| Crystal | Symmetry | System | Theory | Result |
|---|---|---|---|---|
| magnesium mercury sulfide (MgHg4S5) | R3m | - | MACE-MPA-0 (machine-learned potential) | bulk modulus 49 GPa |
| gallium aluminum arsenide (GaAlAs2) | P3m1 | +1% equibiaxial strain in (0001) | GFN1-xTB (tight binding) | E(ε) − E(0) 1.878 meV atom⁻¹; avg. in-plane stress (+ = tension) 1.284 GPa |
| yttrium aluminum oxide (Y3AlO6) | R3 | - | MACE-MPA-0 (machine-learned potential) | polycrystalline shear modulus in the Voigt-Reuss-Hill approximation 68.28 GPa; E_Hill 177.9 GPa; elastic stiffness c11 277.1 GPa; elastic stiffness c12 136.6 GPa; elastic stiffness c13 92.47 GPa; elastic stiffness c33 194.5 GPa |
| MgCu2S2Se | P3m1 | at 2 GPa | DFT (PBE) | cell volume per atom 20.0 Å³ per atom |